Simulation summary

polar orthorhombic (Pca21) HfO2 with In on 6.25% of the cation sites and compensating vacancies on 1.56% of the O sites ((001) film at 0% biaxial strain, one quasi-random Hf30In2O63 cell, uniform polarization reversal with oxygen crossing the cation planes, through Pbcm) was studied in DFT-PBEsol (remark: not checked against measurements), where its barrier height for polarization switching equals 178.8 meV per formula unit, its total energy change on polarization reversal with the dopant configuration frozen equals 11.5 meV per formula unit and its P_s along c (ΔP/2) equals 67.9 μC/cm2.

Within DFT (LDA), polar o-phase (Pca21) HfO2 containing uncompensated O vacancies at a site concentration of 1.56% ((001) film at 0% biaxial strain, Hf32O63 cell, lowest unconstrained path found for polarization reversal in 32 formula units) (remark: not checked against measurements; a path that begins at a vacancy wasn't tried) is found to have a barrier height for polarization switching of 36.1 meV per formula unit.

Within r²SCAN+rVV10, orthorhombic Pca2_1 HfO2:La (6.25% of cation sites) with compensating vacancies on 1.56% and additional uncompensated vacancies on 3.12% of the O sites (0 GPa, one Hf30La2O61 quasirandom supercell, spatially uniform +P to −P switching, tetragonal pathway) (remark: not checked against measurements; an electronic state is unsure; the tetragonal structure is distorted) is found to have a barrier height for polarization switching of 93.2 meV per formula unit, a total energy change on polarization reversal with the dopant configuration frozen of 65.6 meV per formula unit and a P_s along c (ΔP/2) of 43.6 μC/cm2.

ZrO2 (Pca2₁) ((101) film at -2% in-plane biaxial strain, single-domain switching, cross-plane oxygen motion through Pbcm) was studied in DFT (LDA) (remark: not checked against measurements), where its barrier height for polarization switching equals 108.2 meV per formula unit and its P_s along c (ΔP/2) equals 64.0 μC/cm2.

polar orthorhombic (Pca21) HfO2 with Gd on 6.25% of the cation sites and compensating vacancies on 1.56% of the O sites ((111)-oriented film at +1% epitaxial strain, biaxial, one Hf30Gd2O63 special quasirandom structure, uniform switching through the Pbcm phase, oxygen ions passing through the cation planes) was studied in DFT-r2SCAN (remark: not checked against measurements), where its barrier height for polarization switching equals 176.3 meV per formula unit, its total energy change on polarization reversal with the dopant configuration frozen equals 1.1 meV per formula unit and its P_s along c (ΔP/2) equals 69.6 μC/cm2.

polar o-phase (Pca21) HfO2 containing uncompensated O vacancies at a site concentration of 3.12% (Hf32O62 supercell of a (111) film at 0% biaxial strain, uniform switching path through Pbcm with oxygen crossing the cation planes) was studied in DFT-r2SCAN (remark: not checked against measurements), where its barrier height for polarization switching equals 168.3 meV per formula unit, its total energy change on polarization reversal with the dopant configuration frozen equals 0.0 meV per formula unit and its P_s along c (ΔP/2) equals 68.2 μC/cm2.

polar orthorhombic (Pca21) HfO2 with Be on 3.12% of the cation sites and compensating vacancies on 1.56% of the O sites (uniform switching through the tetragonal structure, (111) film, ε_biax = +2%, one quasirandom Hf31BeO63 cell) was studied in DFT-r2SCAN (remark: not checked against measurements; the tetragonal structure is distorted), where its barrier height for polarization switching equals 52.3 meV per formula unit, its total energy change on polarization reversal with the dopant configuration frozen equals 15.8 meV per formula unit and its P_s along c (ΔP/2) equals 41.5 μC/cm2.

Within HSE06 on r²SCAN+rVV10 geometries, polar orthorhombic (Pca21) ZrO2 with Lu on 6.25% of the cation sites and compensating vacancies on 1.56% of the O sites ((111)-oriented film at 0% epitaxial strain, biaxial, one Zr30Lu2O63 special quasirandom structure, uniform switching in which polar layers become spacers and vice versa) (remark: not checked against measurements) is found to have a barrier height for polarization switching of 33.3 meV per formula unit.

Within DFT-PBEsol, polar Pca2₁ HfO2 with cation-site fractions of 6.25% Y and 6.25% Ta ((001)-oriented film at +2% epitaxial strain, biaxial, one Hf28Y2Ta2O64 special quasirandom structure, uniform switching through the Pbcm phase, oxygen ions passing through the cation planes) (remark: not checked against measurements) is found to have a barrier height for polarization switching of 167.5 meV per formula unit, a total energy change on polarization reversal with the dopant configuration frozen of 0.1 meV per formula unit and a P_s along c (ΔP/2) of 70.7 μC/cm2.

Within r²SCAN+rVV10, polar Pca2₁ HfO2 with cation-site fractions of 12.5% Sc and 6.25% W (unstressed, one Hf26Sc4W2O64 SQS, uniform polarization inversion, SA-type oxygen displacement across the cation planes, Pbcm structure on the path) (remark: not checked against measurements) is found to have a barrier height for polarization switching of 171.8 meV per formula unit, a total energy change on polarization reversal with the dopant configuration frozen of -0.9 meV per formula unit and a P_s along c (ΔP/2) of 71.0 μC/cm2.

Within HSE06 on r²SCAN+rVV10 geometries, calcium- and zirconium-codoped wurtzite AlN, with 16.7% and 16.7% of cation sites occupied, respectively ((0001) film with ε_xx = ε_yy = 0% in the film plane, one Al32Ca8Zr8N48 SQS supercell, all dipoles reversed together via the layered hexagonal structure) (remark: not checked against measurements) is found to have a barrier height for polarization switching of 305.1 meV per formula unit.

Within DFT-PBEsol, polar orthorhombic (Pca21) Hf0.75Zr0.25O2 with Ga on 12.5% of the cation sites and compensating vacancies on 3.12% of the O sites (unstressed, one Hf21Zr7Ga4O62 SQS, uniform polarization inversion, SA-type oxygen displacement across the cation planes, Pbcm structure on the path) (remark: not checked against measurements; includes an atom's hop to another site) is found to have a barrier height for polarization switching of 148.2 meV per formula unit, a total energy change on polarization reversal with the dopant configuration frozen of 16.8 meV per formula unit and a P_s along c (ΔP/2) of 75.8 μC/cm2.

Within HSE06 on r²SCAN+rVV10 geometries, polar orthorhombic (Pca21) ZrO2 with Ga on 6.25% of the cation sites and compensating vacancies on 1.56% of the O sites ((001)-oriented film at +1% epitaxial strain, biaxial, one Zr30Ga2O63 special quasirandom structure, uniform switching through the Pbcm phase, oxygen ions passing through the cation planes) (remark: not checked against measurements) is found to have a barrier height for polarization switching of 175.9 meV per formula unit.

polar orthorhombic (Pca21) Hf0.5Zr0.5O2 with Ca on 3.12% of the cation sites and W on 3.12% of the cation sites (stress-free, one quasi-random Hf15Zr15CaWO64 cell, uniform polarization reversal through the tetragonal structure) was studied in DFT-PBEsol (remark: not checked against measurements), where its barrier height for polarization switching equals 46.2 meV per formula unit, its total energy change on polarization reversal with the dopant configuration frozen equals -1.9 meV per formula unit and its P_s along c (ΔP/2) equals 53.6 μC/cm2.

Within r²SCAN+rVV10, polar orthorhombic (Pca21) Hf0.75Zr0.25O2 with Gd on 12.5% of the cation sites and compensating vacancies on 3.12% of the O sites (stress-free, one SQS (Hf21Zr7Gd4O62), homogeneous switching, polar layers become spacers and spacers become polar) (remark: not checked against measurements) is found to have a barrier height for polarization switching of 48.6 meV per formula unit, a total energy change on polarization reversal with the dopant configuration frozen of 45.7 meV per formula unit and a P_s along c (ΔP/2) of 41.7 μC/cm2.

Within HSE06 on r²SCAN+rVV10 geometries, polar orthorhombic (Pca21) ZrO2 with Ca on 3.12% of the cation sites and Nb on 6.25% of the cation sites (stress-free, one quasi-random Zr29Nb2CaO64 cell, lowest unconstrained path found for polarization reversal in 32 formula units) (remark: not checked against measurements) is found to have a barrier height for polarization switching of 28.3 meV per formula unit.